Simulation summary

Compound	Space group	System	Theory	Remark	Result
a shorted capacitor of polar (Pca21) Hf0.5Zr0.5O2 (001) between W(110) electrodes	-	8 cation planes thick, ordered alloy, bcc W strained to fit the film, single domain, polarization counted from cubic fluorite, with Ge in place of all the outermost cations at its top interface, polarized away from the top interface	r2SCAN+rVV10	not checked against measurements; an interface reacted	P_z(film center)/P_z(bulk) 87 %
amorphous In-Zn-O with In:Zn = 2:1	-	In atom (bonded to 5 O and 1 H; to 6 O without the defect; 2.26 Å from the defect) at an O vacancy holding one H (charge -1; as H on metal; the missing O was bonded to 3 In and 1 Zn; nearest metals In at 1.8 Å, In at 2.3 Å, Zn at 2.7 Å, In at 3.7 Å and In at 3.8 Å)	r2SCAN meta-GGA	not checked against measurements; a learned potential made the glass; it may ionize in a larger cell; metals trap two of the electrons, and in HSE06 such forms are almost never as stable as charge +1; without the cell's charged background, about 0.2 eV higher per unit of positive charge; with the core hole its sign may differ	initial-state chemical shift of the In 1s binding energy from its mean in the defect-free film 0.67 eV; initial-state In 1s core-level binding energy shift relative to the same atom in the defect-free structure 0.63 eV
amorphous Ta2O5 surface at a coverage of 4.7 OH per nm²	-	C atom (in C8H20N2OTa; bonded to 2 H, N and C; C-N 1.46 Å, C-C 1.52 Å) of the adsorbed product of the step O-Ta(NtBu)(NEt2)2* + H2O → O-Ta(NtBu)(NEt2)(OH)* + HNEt2 (earlier: Ta(NtBu)(NEt2)3 binds at O-H and loses NEt2 as HNEt2), adsorbed at a surface density of 0.79 × 10¹⁴ per cm²	HSE06 ΔSCF on r2SCAN+rVV10 geometries	its lab check passed, but had no case like this; one small patch, and a learned potential made the glass; the surface is metastable, as it has a lower form; the product may have lower forms	C 1s core-level binding energy (CLBE, from the surface's pre-adsorption vacuum level, aligned to one measured peak) 290.14 eV
a-InGaZnO (In:Ga:Zn = 5:1:3)	-	In atom (bonded to 6 O at 2.11 to 2.27 Å), non-defective cell, melt-quench realization 6	r2SCAN with semicore states	such values missed their lab check, which had only other elements; a learned potential made the glass	¹¹⁵In quadrupole coupling C_Q (eQV_zz/h) -178 MHz
α-cristobalite SiO2(101) with 4.9 single silanols per nm²	-	band of the umbrella of CH3 bonded to C (mixed with the wag of CH2 bonded to C and N; 8 modes per cell) at the reacting site after the step O-H* + Hf(NEt2)4 → O-Hf(NEt2)3* + HNEt2, 1.6 nm² cell	r2SCAN+rVV10	the product may have lower forms	contribution of the assigned motion to the band 61 %
activated complex in the gas-phase protolytic reaction between BH2CH3 and H2 that yields BH3 and CH4	-	singlet PES	ωB97X-D3(BJ)	-	imaginary frequency magnitude 1130 cm⁻¹; r(B–H) for the extra bond linking the two reactants 1.25 Å; Mayer bond order (MBO) of the additional B–H bond linking the reactants 0.34; net Hirshfeld charge on the first reactant moiety -0.11 e
Si3H8 adsorbed on Ru/Si-terminated CsCl-type RuSi(110) precovered with 12.3 F per nm²	-	0.97 nm² cell	rev-vdW-DF2	the surface itself rearranges; the layer rearranges into a lower form than its reference; an adsorbed state may be short-lived; it may split as it lands; the layer has a lower arrangement that the search missed; may include a further rebuilding of the surface	minimum adsorbate–surface Si–Ru distance 2.51 Å; minimum adsorbate–surface H–Ru distance 1.65 Å; longest silicon-hydrogen bond length in the adsorbate 1.80 Å; r_max(Si–Si), adsorbate-internal bonds 2.38 Å
TiAl3 (titanium trialuminide)	I4/mmm, No. 139	Ir diffusing by the vacancy mechanism, starting from an Ir_Al–V_Al pair, whose minimum-energy arrangement puts Ir on the Ti sublattice	r2SCAN meta-GGA	this method missed its lab check	activation energy for diffusion with a frozen-in vacancy concentration 1.13 eV
gaseous Ir(iPr-amd)(C2H4)	-	name: (N,N'-diisopropylacetamidinato)(ethylene)iridium	ωB97X-D3(BJ)	-	min. Ir-N distance (centre to ligand) 1.998 Å; longest center-to-ligand Ir–N distance 2.093 Å; min. Ir-C distance (centre to ligand) 2.067 Å; longest center-to-ligand Ir–C distance 2.080 Å; smallest C2H4-Ir-N angle 111 degrees; largest C2H4-Ir-N angle 174 degrees
rock-salt zirconium monophosphide	-	-	PBEsol + Boltzmann transport	the same calculation in r2SCAN missed its lab check	phonon contribution to the electrical resistivity at 295 K 22.9 μΩ cm; phonon contribution to the electrical resistivity at 373 K 29.5 μΩ cm
HfZrO4	Pc	Rh on Hf's site, polar orthorhombic phase, Hf and Zr in alternate (001) planes, charge +1, spin 1, about C1 symmetry, nucleus: Zr with 7 O at 2.06 to 2.28 Å, 3.64 Å from the atom with the most spin	r2SCAN on HSE06 geometries	hardly checked against measurements for such a metal; the isotropic part is numerically unsure by about 3 MHz; the isotropic part lacks core polarization; in a test radical the isotropic part was over 25% off the all-electron value	a_iso(⁹¹Zr) -5.04 MHz
gaseous AlH(tBu)	-	name: (tert-butyl)hydridoaluminium	binary-encounter-Bethe (BEB) theory on G0W0 levels//ωB97X-D3(BJ)	not checked against measurements	⟨σ_ion v⟩ for Maxwellian electrons at kT_e = 2 eV 8.4e-16 m³/s; ⟨σ_ion v⟩ for Maxwellian electrons at kT_e = 3 eV 5.1e-15 m³/s; ⟨σ_ion v⟩ for Maxwellian electrons at kT_e = 5 eV 2.8e-14 m³/s; ⟨σ_ion v⟩ for Maxwellian electrons at kT_e = 10 eV 1.3e-13 m³/s
a single Re adatom on Cu(100)	-	-	transition-state theory on PBEsol with r2SCAN+rVV10's prefactor	the same calculation in r2SCAN+rVV10 missed its lab check on barriers; functionals disagree on its spin; the prefactor is assumed, and may be tenfold off	k_ex per path, adatom ↔ surface atom (T = 25 °C) 2700 s⁻¹; k_ex per path, adatom ↔ surface atom (T = 100 °C) 170000 s⁻¹; k_ex per path, adatom ↔ surface atom (T = 250 °C) 1.9e+07 s⁻¹; k_ex per path, adatom ↔ surface atom (T = 400 °C) 2.6e+08 s⁻¹
bare Mo(110)	-	band of the rock of CH3 bonded to N (mixed with the antisymmetric N-C stretch of CH3 bonded to N; the 4th highest in wavenumber of 4 such; one mode per cell) at the reacting site before the step NMe2* → NMe* + CH3* (earlier: NMe2 is adsorbed alone), 1.1 nm² cell	rev-vdW-DF2	such values missed their lab check in r2SCAN+rVV10	harm. freq. 994 cm⁻¹
the reaction Rh(CH2CHCH2)(CO)2* → Rh(CO)2* + CH2CHCH2* on Rh(100)	-	-	harmonic transition-state theory on optB88-vdW//rev-vdW-DF2	the same calculation in rev-vdW-DF2 missed its lab check on barriers; it probably has a faster way to split	log10 of the rate constant of the forward reaction in s⁻¹ at 200 °C 12.4; log10 of the rate constant of the forward reaction in s⁻¹ at 300 °C 12.6; log10 of the rate constant of the forward reaction in s⁻¹ at 400 °C 12.8; log10 k_b (s⁻¹ per site, unit coverages) at 300 °C 8.0; log10 of the reaction probability per incident gas molecule at 300 °C 0.0
Pca2₁ Hf0.5Zr0.5O2 with 6.25% Li on cation sites, compensated by vacancies on 4.69% of O sites	-	mechanically free, single Hf15Zr15Li2O61 SQS, monodomain, long axis as 1, polarization as 3, sign of P taken from the fluorite reference	DFT (PBEsol)	not checked against measurements; the polar phase is strongly distorted	piezoelectric modulus e31 1.20 C/m2; piezoelectric modulus e32 -1.07 C/m2; piezoelectric modulus e15 0.20 C/m2; piezoelectric modulus e24 0.91 C/m2